Simulation summary

Q: What does RPA@PBEsol give for ZnIrFeTi (F-43m) (remark: doubtful: it includes the strain energy of another functional's geometry)?
A: The heat of formation is -0.43 eV atom⁻¹.

Task: estimate the TM result for K3ClI2 (P-3m1).
Answer: heat of formation -1.81 eV atom⁻¹

Q: What does DFT (PBEsol) give for HfSiGe2O8 (Cmmm)?
A: The heat of formation is -2.35 eV atom⁻¹.

Q: What does r2SCAN+rVV10 give for GeBiSe3 (P-31m) (remark: doubtful: it includes the strain energy of another functional's geometry)?
A: The heat of formation is -0.38 eV atom⁻¹.

Q: What does hybrid DFT (HSE06) give for SnLa3O (Pm-3m) (remark: doubtful: it includes the strain energy of another functional's geometry)?
A: The heat of formation is -1.60 eV atom⁻¹.

Q: What does DFT (r2SCAN) give for ZnHg4Se2Te3 (Imm2)?
A: The heat of formation is -0.29 eV atom⁻¹.

Q: What does r2SCAN+rVV10 give for HfCaP (P4/nmm)?
A: The heat of formation is -0.97 eV atom⁻¹.

Q: What does BEEF-vdW give for Cd5S3Te2 (Imm2)?
A: The heat of formation is -0.57 eV atom⁻¹.